Computed values

Ti adatom on Nb(100) by transition-state theory on PBEsol with r2SCAN+rVV10's prefactor (remark: the same calculation in r2SCAN+rVV10 missed its lab check on barriers; functionals disagree on its spin) -> hop frequency per pathway in the easiest direction at 25 °C 4200 s⁻¹, hop frequency per pathway in the easiest direction at 100 °C 280000 s⁻¹, hop frequency per pathway in the easiest direction at 250 °C 3.2e+07 s⁻¹, hop frequency per pathway in the easiest direction at 400 °C 4.6e+08 s⁻¹
single Hf atom adsorbed on clean TaC(100) by transition-state theory on r2SCAN+rVV10 (remark: this method missed its lab check on barriers) -> hop frequency per pathway in the easiest direction at 25 °C 9.4e+08 s⁻¹, hop frequency per pathway in the easiest direction at 100 °C 3.7e+09 s⁻¹, hop frequency per pathway in the easiest direction at 250 °C 1.8e+10 s⁻¹, hop frequency per pathway in the easiest direction at 400 °C 4.3e+10 s⁻¹
single Cl atom adsorbed on clean InP(110) by transition-state theory on HSE06//r2SCAN+rVV10 with r2SCAN+rVV10's prefactor (remark: the same calculation in r2SCAN+rVV10 missed its lab check on barriers) -> hop frequency per pathway in the easiest direction at 25 °C 19000 s⁻¹, hop frequency per pathway in the easiest direction at 100 °C 750000 s⁻¹, hop frequency per pathway in the easiest direction at 250 °C 5.1e+07 s⁻¹, hop frequency per pathway in the easiest direction at 400 °C 5.2e+08 s⁻¹
single Pt adatom on Au(111) with both in-plane lattice constants reduced by 3% by transition-state theory on r2SCAN+rVV10 (remark: not checked against measurements; only a scale, as the barrier is under 3 kT) -> hop frequency per pathway in the easiest direction at 25 °C 1.5e+11 s⁻¹, hop frequency per pathway in the easiest direction at 100 °C 2.5e+11 s⁻¹, hop frequency per pathway in the easiest direction at 250 °C 4.6e+11 s⁻¹, hop frequency per pathway in the easiest direction at 400 °C 6.4e+11 s⁻¹
single Ag adatom on Co(0001) with both in-plane lattice constants reduced by 1.5% by transition-state theory on RPBE (remark: not checked against measurements; only a scale, as the barrier is under 3 kT) -> hop frequency per pathway in the easiest direction at 25 °C 2.8e+11 s⁻¹, hop frequency per pathway in the easiest direction at 100 °C 3.6e+11 s⁻¹, hop frequency per pathway in the easiest direction at 250 °C 4.7e+11 s⁻¹, hop frequency per pathway in the easiest direction at 400 °C 5.5e+11 s⁻¹
a single Fe adatom on monolayer h-BN by transition-state theory on HSE06//r2SCAN+rVV10 with r2SCAN+rVV10's prefactor (remark: the same calculation in r2SCAN+rVV10 missed its lab check on barriers; it may desorb before it hops) -> hop frequency per pathway in the easiest direction at 25 °C 1.7e+10 s⁻¹, hop frequency per pathway in the easiest direction at 100 °C 4.2e+10 s⁻¹
individual Mn adatom on Ru(0001) at +3% (tensile) in-plane biaxial strain by transition-state theory on r2SCAN+rVV10 (remark: not checked against measurements; the program warned about an electronic state) -> hop frequency per pathway in the easiest direction at 25 °C 7.3e+08 s⁻¹, hop frequency per pathway in the easiest direction at 100 °C 3.7e+09 s⁻¹, hop frequency per pathway in the easiest direction at 250 °C 2.4e+10 s⁻¹, hop frequency per pathway in the easiest direction at 400 °C 6.8e+10 s⁻¹
single Mg adatom on bare CoSi2(111), ending in a Si-Co-Si trilayer by transition-state theory on RPBE with r2SCAN+rVV10's prefactor (remark: the same calculation in r2SCAN+rVV10 missed its lab check on barriers) -> hop frequency per pathway in the easiest direction at 25 °C 3.2 s⁻¹, hop frequency per pathway in the easiest direction at 100 °C 980 s⁻¹, hop frequency per pathway in the easiest direction at 250 °C 670000 s⁻¹, hop frequency per pathway in the easiest direction at 400 °C 2.5e+07 s⁻¹
individual Ta adatom on Mo(110) at +1.5% (tensile) in-plane biaxial strain by transition-state theory on PBEsol with r2SCAN+rVV10's prefactor (remark: not checked against measurements) -> hop frequency per pathway in the easiest direction at 25 °C 500 s⁻¹, hop frequency per pathway in the easiest direction at 100 °C 39000 s⁻¹, hop frequency per pathway in the easiest direction at 250 °C 5.6e+06 s⁻¹, hop frequency per pathway in the easiest direction at 400 °C 8.9e+07 s⁻¹
single Ge atom adsorbed on clean NiAl(110) by transition-state theory on RPBE with r2SCAN+rVV10's prefactor (remark: the same calculation in r2SCAN+rVV10 missed its lab check on barriers) -> hop frequency per pathway in the easiest direction at 25 °C 8.9e+06 s⁻¹, hop frequency per pathway in the easiest direction at 100 °C 1.2e+08 s⁻¹, hop frequency per pathway in the easiest direction at 250 °C 2.3e+09 s⁻¹, hop frequency per pathway in the easiest direction at 400 °C 1.2e+10 s⁻¹
adsorbed Zr monomer on TiN(111) with a full NH overlayer that continues the N sublattice by transition-state theory on RPBE with r2SCAN+rVV10's prefactor (remark: the same calculation in r2SCAN+rVV10 missed its lab check on barriers; the adatom is metastable, as it's lower once it enters or rearranges the surface; it has partly or wholly broken a bond of the surface; an idealized termination) -> hop frequency per pathway in the easiest direction at 25 °C 1.7e-09 s⁻¹, hop frequency per pathway in the easiest direction at 100 °C 3.6e-05 s⁻¹, hop frequency per pathway in the easiest direction at 250 °C 3.2 s⁻¹, hop frequency per pathway in the easiest direction at 400 °C 1800 s⁻¹
a single Au adatom on monolayer 1T-PtSe2 by transition-state theory on HSE06//r2SCAN+rVV10 with r2SCAN+rVV10's prefactor (remark: the same calculation in r2SCAN+rVV10 missed its lab check on barriers; the program warned about an electronic state; may depend on the cell and k-mesh) -> hop frequency per pathway in the easiest direction at 25 °C 4.7e+08 s⁻¹, hop frequency per pathway in the easiest direction at 100 °C 2.2e+09 s⁻¹, hop frequency per pathway in the easiest direction at 250 °C 1.3e+10 s⁻¹, hop frequency per pathway in the easiest direction at 400 °C 3.5e+10 s⁻¹
a single Ga adatom on Si(111), with one Cl on each top Si atom by transition-state theory on rev-vdW-DF2 with r2SCAN+rVV10's prefactor (remark: the same calculation in r2SCAN+rVV10 missed its lab check on barriers) -> hop frequency per pathway in the easiest direction at 25 °C 8.9e+09 s⁻¹, hop frequency per pathway in the easiest direction at 100 °C 2.6e+10 s⁻¹, hop frequency per pathway in the easiest direction at 250 °C 8.6e+10 s⁻¹
Al adatom on V(110) by transition-state theory on r2SCAN+rVV10 with PBEsol's prefactor (remark: this method missed its lab check on barriers; the slab's magnetism may be an artefact; only a scale, as the barrier is under 3 kT) -> hop frequency per pathway in the easiest direction at 250 °C 2.4e+11 s⁻¹, hop frequency per pathway in the easiest direction at 400 °C 4.2e+11 s⁻¹
single Al atom adsorbed on clean InAs(110) by transition-state theory on r2SCAN+rVV10 (remark: this method missed its lab check on barriers; a lower site may have been missed; the adatom is metastable, as it's lower once it enters or rearranges the surface) -> hop frequency per pathway in the easiest direction at 25 °C 5.6e+06 s⁻¹, hop frequency per pathway in the easiest direction at 100 °C 8.8e+07 s⁻¹, hop frequency per pathway in the easiest direction at 250 °C 2.1e+09 s⁻¹, hop frequency per pathway in the easiest direction at 400 °C 1.2e+10 s⁻¹
single Pt adatom on Ta(110) with both in-plane lattice constants reduced by 1.5% by transition-state theory on RPBE with r2SCAN+rVV10's prefactor (remark: not checked against measurements) -> hop frequency per pathway in the easiest direction at 25 °C 87 s⁻¹, hop frequency per pathway in the easiest direction at 100 °C 9400 s⁻¹, hop frequency per pathway in the easiest direction at 250 °C 1.9e+06 s⁻¹, hop frequency per pathway in the easiest direction at 400 °C 3.7e+07 s⁻¹
P adatom on Ir(111) by transition-state theory on RPBE with r2SCAN+rVV10's prefactor (remark: the same calculation in r2SCAN+rVV10 missed its lab check on barriers) -> hop frequency per pathway in the easiest direction at 25 °C 19000 s⁻¹, hop frequency per pathway in the easiest direction at 100 °C 980000 s⁻¹, hop frequency per pathway in the easiest direction at 400 °C 1e+09 s⁻¹
single Y atom adsorbed on monolayer MoTe$_2$ by transition-state theory on PBEsol with r2SCAN+rVV10's prefactor (remark: the same calculation in r2SCAN+rVV10 missed its lab check on barriers; a closer site of lower spin may have been missed) -> hop frequency per pathway in the easiest direction at 25 °C 12000 s⁻¹, hop frequency per pathway in the easiest direction at 100 °C 580000 s⁻¹, hop frequency per pathway in the easiest direction at 250 °C 4.6e+07 s⁻¹, hop frequency per pathway in the easiest direction at 400 °C 5.3e+08 s⁻¹
a single N adatom on Hf(0001) by transition-state theory on PBEsol (remark: the same calculation in r2SCAN+rVV10 missed its lab check on barriers) -> hop frequency per pathway in the easiest direction at 25 °C 0.00099 s⁻¹, hop frequency per pathway in the easiest direction at 100 °C 1.8 s⁻¹, hop frequency per pathway in the easiest direction at 250 °C 9900 s⁻¹, hop frequency per pathway in the easiest direction at 400 °C 1.2e+06 s⁻¹
a single Sb adatom on bare TiC(100) by transition-state theory on r2SCAN+rVV10 (remark: this method missed its lab check on barriers) -> hop frequency per pathway in the easiest direction at 25 °C 5.4e+08 s⁻¹, hop frequency per pathway in the easiest direction at 100 °C 3e+09 s⁻¹, hop frequency per pathway in the easiest direction at 250 °C 2.2e+10 s⁻¹, hop frequency per pathway in the easiest direction at 400 °C 6.5e+10 s⁻¹
isolated Co adatom on Cu(100) with 25% Cr in the top layer by transition-state theory on RPBE with PBEsol's prefactor (remark: not checked against measurements; the search for paths was incomplete; the added element's arrangement is assumed) -> hop frequency per pathway in the easiest direction at 25 °C 310 s⁻¹, hop frequency per pathway in the easiest direction at 100 °C 33000 s⁻¹, hop frequency per pathway in the easiest direction at 250 °C 6.7e+06 s⁻¹, hop frequency per pathway in the easiest direction at 400 °C 1.3e+08 s⁻¹
Cr adatom on Rh(111) by transition-state theory on RPBE with PBEsol's prefactor (remark: the same calculation in r2SCAN+rVV10 missed its lab check on barriers; functionals disagree on its spin) -> hop frequency per pathway in the easiest direction at 25 °C 3.2e+10 s⁻¹, hop frequency per pathway in the easiest direction at 100 °C 7.7e+10 s⁻¹
Rh adatom on Fe(100) by transition-state theory on RPBE (remark: the same calculation in r2SCAN+rVV10 missed its lab check on barriers) -> hop frequency per pathway in the easiest direction at 25 °C 1.5e-08 s⁻¹, hop frequency per pathway in the easiest direction at 100 °C 0.00018 s⁻¹, hop frequency per pathway in the easiest direction at 250 °C 8.2 s⁻¹, hop frequency per pathway in the easiest direction at 400 °C 3100 s⁻¹
Rh adatom on W(100) by transition-state theory on PBEsol with r2SCAN+rVV10's prefactor (remark: the same calculation in r2SCAN+rVV10 missed its lab check on barriers) -> hop frequency per pathway in the easiest direction at 25 °C 6.8e-08 s⁻¹, hop frequency per pathway in the easiest direction at 100 °C 0.00055 s⁻¹, hop frequency per pathway in the easiest direction at 250 °C 16 s⁻¹, hop frequency per pathway in the easiest direction at 400 °C 4600 s⁻¹